Simulation summary

formula	symmetry	system	method	remark	result
PtLiRbF6	P-31c	-	HSEsol+SOC	doubtful: it includes the strain energy of another functional's geometry	total energy with respect to the P312-ordered phase 0.021 meV per atom
TlRb2Br3	Immm	-	mBEEF	-	theoretical band gap 4.33 eV
Ni11Ir	P-62m	-	r2SCAN meta-GGA	-	volume 10.9 Å³/atom
Ga3B3As4Bi2	P3m1	-	r2SCAN meta-GGA	-	mean density of states in a window of roughly ±0.4 eV centred on E_F 0.205 states/eV per atom
KB6	Pm-3m	-	GGA-PBEsol	-	bulk elastic modulus 138 GPa
La2Ir3CuGa4	P-4m2	+1% biaxial strain in the (110) plane	HSE06 hybrid DFT	-	volume 19.0 Å³/atom
AlCuMg2Te4	I-42m	-	vdW-DF	-	conduction-band effective mass 0.15 m₀
Pt5Pu	R3m	-	GGA-PBEsol	-	net spin moment 0.00 μB per atom
Pt4TaCa2Si3	P-4m2	-	vdW-DF3-opt2	-	E_f -0.85 eV per atom
TiZr4LuGe4	P4/m	-	HSE06 hybrid DFT	-	mean density of states in a window of roughly ±0.2 eV centred on E_F 0.645 states/eV per atom; Hill-averaged shear modulus G_H 77.28 GPa; Young's modulus (Voigt–Reuss–Hill average) 192.2 GPa; elastic stiffness coefficient c11 216.6 GPa; elastic stiffness coefficient c12 90.68 GPa; elastic stiffness coefficient c13 75.28 GPa
Hf3B2N	P-3m1	-2.4% uniaxial strain along [0001]	GGA-PBEsol	-	mean density of states in a window of roughly ±0.2 eV centred on E_F 0.248 states/eV per atom; E_strained − E_unstrained 6.461 meV per atom; axial stress under uniaxial loading (tensile positive) -6.674 GPa
AuPt2	Fd-3m	-	HSE06 hybrid DFT	-	theoretical band gap 0.00 eV
Bi4Sc6SeS	C2	-	r2SCAN meta-GGA	-	volume 24.5 Å³/atom
Bi2Pb2S3Po2	P-3m1	-	r2SCAN+rVV10	-	a-axis length 4.273 Å; c 17.04 Å; density 8.299 g/cm3; average nearest-neighbor distance ⟨d_NN⟩ 3.013 Å
GaNi3	I4/mmm	-0.75% uniaxial strain along [110]	r2SCAN meta-GGA	-	mean transverse strain ε_trans 0.288 %
W4IrRh3	Fmm2	-	GGA-PBEsol	-	E_f -0.22 eV per atom
Pt2La8Se2TeS3	C2/m	-1.5% biaxial strain in the (100) plane	r2SCAN meta-GGA	-	mean density of states in a window of roughly ±0.4 eV centred on E_F 0.618 states/eV per atom; E_strained − E_unstrained 6.781 meV per atom; ⟨σ_∥⟩ (tension positive) -2.741 GPa
ZnAg2Ba2O2S2	I4/mmm	-	r2SCAN+D3(BJ)	-	conduction-band effective mass 0.22 m₀
Al2Ni2Pd2TiHf	Pmn21	-2% biaxial strain in the (001) plane	GGA-PBEsol	-	volume 14.2 Å³/atom
WUB4	Cmmm	+1% biaxial strain in the (001) plane	r2SCAN meta-GGA	doubtful	volume 10.7 Å³/atom
GaMg2SbN4	Pmn21	-	HSE06 hybrid DFT	-	theoretical band gap 2.69 eV
GaHg2AuTe4	I-4	-	MACE-MPA-0 (machine-learned potential)	-	E_f -0.23 eV per atom
Sr3Sb2O8	R-3m	+2% biaxial strain in the (0001) plane	TM	-	theoretical band gap 2.77 eV
CrV	Imma	-	GGA-PBEsol	-	bulk elastic modulus 238 GPa